Q: What does DFT (r2SCAN) give for a random solid solution of (In$_x$La$_{1-x}$)$_2$O$_3$ (x = 0.75) (Ia-3)?
A: The volume is 14.3 Å³/atom.

Q: What does DFT (r2SCAN) give for a random alloy of Ni0.75Pt0.25Si (Pnma)?
A: The volume is 12.8 Å³/atom.

Task: estimate the DFT (r2SCAN) result for LuYO$_4$ (Cm).
Answer: volume 12.5 Å³/atom

Task: estimate the DFT (r2SCAN) result for a random solid solution of CaAu$_x$Cu$_{1-x}$In$_2$ (x = 0.75) (Cmcm).
Answer: volume 23.3 Å³/atom